Simulation summary

With harmonic transition-state theory on RPBE//rev-vdW-DF2, we obtain for the step in which adsorbed CCH2CH2CH(O)CHC and adsorbed O react to give adsorbed CCHCH2CH(O)CHC and adsorbed OH on W(110) a log10 of the forward rate constant in s⁻¹ at 200 °C, per site at unit coverages of -2.0, a log10 of the forward rate constant in s⁻¹ at 300 °C, per site at unit coverages of 0.6, a log10 of the forward rate constant in s⁻¹ at 400 °C, per site at unit coverages of 2.5 and a log10 of the reverse reaction rate per site in s⁻¹ at unit coverages and 300 °C of 9.3. With harmonic transition-state theory on RPBE//rev-vdW-DF2, we obtain for breakdown of RuO(CH2CHCHCH2) already adsorbed on ruthenium (10-15) into RuO* and CH2CHCHCH2* (remark: a bond is so stretched that an adsorbate may be little more than its pieces; the path may not begin at the reactant's pose; no saddle, as the path falls straight to the products) a log10 of the forward rate constant in s⁻¹ at 200 °C of 9.3, a log10 of the forward rate constant in s⁻¹ at 300 °C of 9.8 and a log10 of the forward rate constant in s⁻¹ at 400 °C of 10.1. Calculations on the reaction SiI3* → SiI2* + I* on Ni/Si-terminated NiSi(111) with harmonic transition-state theory on r2SCAN+rVV10//rev-vdW-DF2 (remark: the same calculation in rev-vdW-DF2 missed its lab check on barriers) yield a log10 of the forward rate constant in s⁻¹ at 200 °C of 12.0, a log10 of the forward rate constant in s⁻¹ at 300 °C of 12.1 and a log10 of the forward rate constant in s⁻¹ at 400 °C of 12.2. With harmonic transition-state theory on rev-vdW-DF2, we obtain for the decomposition of surface-bound AlH2Cl to surface-bound AlH2 and chlorine adatom on Cu(111) (remark: this method missed its lab check on barriers) a log10 of the forward rate constant in s⁻¹ at 200 °C of 7.5, a log10 of the forward rate constant in s⁻¹ at 300 °C of 8.4, a log10 of the forward rate constant in s⁻¹ at 400 °C of 9.1, a log10 of the reverse reaction rate per site in s⁻¹ at unit coverages and 300 °C of 12.1 and a log10 of the reactive sticking coefficient at 300 °C of 0.0. Calculations on dissociation of adsorbed SiIOH into SiOH* and I* on Si-terminated Mo3Si(110) with harmonic transition-state theory on optB88-vdW//rev-vdW-DF2 (remark: the same calculation in rev-vdW-DF2 missed its lab check on barriers) yield a log10 of the forward rate constant in s⁻¹ at 200 °C of 11.4, a log10 of the forward rate constant in s⁻¹ at 300 °C of 11.7, a log10 of the forward rate constant in s⁻¹ at 400 °C of 11.9 and a log10 of the reverse reaction rate per site in s⁻¹ at unit coverages and 300 °C of 11.1. With harmonic transition-state theory on RPBE//rev-vdW-DF2, we obtain for the reaction MoO2(acac)2* + H* → MoO2(acac)* + Hacac* on Mo(110) precovered with 9.1 H per nm² (1.75 nm² cell, Hacac: acetylacetone (enol), acac: acetylacetonate) (remark: the barrier may be too high, as the path starts above the reactants' lowest state; the barrier may be too low, as DFT didn't follow the whole path; a lower path may have been missed; DFT didn't follow the whole path; may be too fast, as any rise to the separated fragments isn't counted) a log10 of the forward rate constant in s⁻¹ at 200 °C, per site at unit coverages of -13.6, a log10 of the forward rate constant in s⁻¹ at 300 °C, per site at unit coverages of -9.1 and a log10 of the forward rate constant in s⁻¹ at 400 °C, per site at unit coverages of -5.9. Calculations on the reaction TiHCpCl2* + H* → TiCpCl2* + H2* on Al-terminated Al3Ti(110) with harmonic transition-state theory on rev-vdW-DF2 (remark: this method missed its lab check on barriers; no saddle, and the path may rise further) yield a log10 of the forward rate constant in s⁻¹ at 200 °C, per site at unit coverages of 4.5, a log10 of the forward rate constant in s⁻¹ at 300 °C, per site at unit coverages of 5.9, a log10 of the forward rate constant in s⁻¹ at 400 °C, per site at unit coverages of 6.9 and a log10 of the reverse reaction rate per site in s⁻¹ at unit coverages and 300 °C of 5.5. With harmonic transition-state theory on r2SCAN+rVV10//rev-vdW-DF2, we obtain for the reaction HN(CH3)2* → N(CH3)2* + H* on Hf/N-terminated HfN(100) (remark: the same calculation in rev-vdW-DF2 missed its lab check on barriers; the program warned about an electronic state) a log10 of the forward rate constant in s⁻¹ at 200 °C of 5.1, a log10 of the forward rate constant in s⁻¹ at 300 °C of 6.5, a log10 of the forward rate constant in s⁻¹ at 400 °C of 7.5, a log10 of the reverse reaction rate per site in s⁻¹ at unit coverages and 300 °C of -2.8 and a log10 of the reactive sticking coefficient at 300 °C of 0.0.